With r2SCAN meta-GGA, we obtain for Zr3PdZn8 (R3m, no. 160) an atomic volume of 16 Å³ per atom.

Calculations on Mg2NbPd3Sb3 (Cc, no. 9) with r2SCAN meta-GGA yield a NN Nb–Pd separation of 2.63 Å, a NN Pd–Sb separation of 2.69 Å and a NN Mg–Pd separation of 2.73 Å.

Calculations on Zr2Se3 (P-31c, no. 163) with r2SCAN meta-GGA yield an Im ε_inter at ħω = 3 eV of 6.7 and an Im ε_inter at ħω = 5 eV of 7.0.

Calculations on Y2CuAuAl6 (P4mm) with r2SCAN meta-GGA yield a real permittivity ε′ at 633 nm of -0.18 and an imaginary relative permittivity (2nk) at 633 nm of 28.

Calculations on KZnGaCl4 (P21/m, no. 11) with HSE06 hybrid DFT yield a calculated E_gap of 4.8 eV.

With r2SCAN + spin-orbit coupling, we obtain for (N2H6)Br2·2H2O (P21/c, no. 14) an energy separation of the spin-split valence bands of 0.00 meV, a coefficient α of the SOC-induced valence-band spin splitting of 0.00 eV Å, a conduction-electron spin splitting of 0.00 meV and a coefficient α of the linear-in-k spin splitting in the conduction band of 0.00 eV Å.

Calculations on Mg(VO)4(PO4)4 (P1) with r2SCAN+U yield a V_zz(Mg) of -2.53 ×10²¹ V/m², a η of the EFG at Mg of 0.58, a magnitude of the Mg quadrupole coupling constant of 12.2 MHz and a highest nuclear quadrupole resonance frequency of magnesium of 3.45 MHz.

Calculations on Ce6ZnSi2S14 (P3) with r2SCAN meta-GGA yield a ΔH_f of -1.9 eV atom⁻¹.